ordered Hf0.5Ti0.5Rh3 (P4/mmm, no. 123) was studied in DFT (PBEsol), where its intrinsic resistivity at 300 K equals 13.6 micro-ohm cm.